DFT results

compound & symmetry & system & functional & remark & result \\
\hline
monoclinic VCu2TeS3 & Cm & (001) biaxial strain, ε = -0.75% & rVV10 & - & density of states within about 0.2 eV of the Fermi level 0.602 states/eV per atom; energy relative to the unstrained cell 0.641 meV/atom; mean in-plane stress, positive in tension -0.609 GPa \\
trigonal Pt2ZrS2Te4 & P3m1 & pressure: 1 GPa & HSE06 hybrid DFT & - & density of states within about 0.2 eV of the Fermi level 0.237 states/eV per atom \\
CaLaTi2O6 & R32 & - & HSE12s+SOC & - & density of states within about 0.2 eV of the Fermi level 0.244 states/eV per atom \\
hcp Al & P63/mmc & - & DFT (PBEsol) & - & density of states within about 0.2 eV of the Fermi level 0.411 states/eV per atom; mean Fermi velocity 15.07 10⁵ m/s \\
tetragonal Co2ScYMg & I-4m2 & - & HSE06 hybrid DFT & - & density of states within about 0.2 eV of the Fermi level 0.390 states/eV per atom \\
cubic Cu4RuHf & F-43m & - & DFT-LDA & - & density of states within about 0.2 eV of the Fermi level 0.882 states/eV per atom \\
cubic ZnV3 & Pm-3n & - & AM05 & - & density of states within about 0.2 eV of the Fermi level 1.853 states/eV per atom \\
trigonal Os3As2 & P-3m1 & under +4.5% shear between [0001] and [11-20] & MS-B86bl & - & density of states within about 0.2 eV of the Fermi level 0.686 states/eV per atom; energy relative to the unstrained cell 8.939 meV/atom; shear stress 4.106 GPa \\
rhombohedral Sc2CuO & R3m & - & DFT-LDA & - & density of states within about 0.2 eV of the Fermi level 0.770 states/eV per atom; mean Fermi velocity 2.325 10⁵ m/s \\
TiV & Pm-3m & - & HSE06 hybrid DFT & not the ground state; doubtful & density of states within about 0.2 eV of the Fermi level 1.696 states/eV per atom; mean Fermi velocity 3.925 10⁵ m/s \\
rhombohedral InPd3Ca2 & R-3m & - & r2SCAN+D3(BJ)-ATM & - & density of states within about 0.2 eV of the Fermi level 0.427 states/eV per atom \\
tetragonal Al2Cu2PtIrZr2 & P-4m2 & - & r2SCAN+SOC & - & density of states within about 0.2 eV of the Fermi level 0.538 states/eV per atom \\
orthorhombic ordered Ta0.5Nb0.5P & Pmm2 & - & optPBE-vdW & - & density of states within about 0.2 eV of the Fermi level 0.115 states/eV per atom \\
hexagonal VZrP & P-62m & - & r2SCAN meta-GGA & - & density of states within about 0.2 eV of the Fermi level 0.293 states/eV per atom; spin polarisation near the Fermi level -19.70 %; largest spin moment on one atom 1.380 μB \\
orthorhombic Rh3Ru5 & Amm2 & - & DFT (PBEsol) & - & density of states within about 0.2 eV of the Fermi level 0.984 states/eV per atom; shear modulus (Hill average) 170.3 GPa; Young's modulus (Hill average) 435.9 GPa; Poisson's ratio (Hill average) 0.280; longitudinal speed of sound in a polycrystal 6.641 km/s; transverse speed of sound in a polycrystal 3.671 km/s \\
cubic SnFeMn2 & F-43m & - & DFT (PBEsol) & doubtful & density of states within about 0.2 eV of the Fermi level 0.468 states/eV per atom; mean Fermi velocity 1.609 10⁵ m/s; spin polarisation near the Fermi level 85.99 %; shear modulus (Hill average) 82.90 GPa; Young's modulus (Hill average) 211.1 GPa; elastic constant C11 213.2 GPa \\